Calculated properties

B3LYP predicts that CuMg2GaS4 (space group I-42m, #121) has a calculated band gap of 3.17 eV.